Simulation summary

Q: What does r2SCAN+D3(BJ) give for substitutional In on the Hf site (next to 2 S, 2 Se and 2 Te) in Hf2S2SeTe (Pm, no. 6) (substitution level 1/8)?
A: The substitution energy E_sub is 3.5 eV.

Q: What does TM give for Ag substituting for Mg in MgPtCu4 (F-43m) (1 in 4) (remark: doubtful: the cell isn't fully relaxed)?
A: The substitution energy E_sub is 1.0 eV.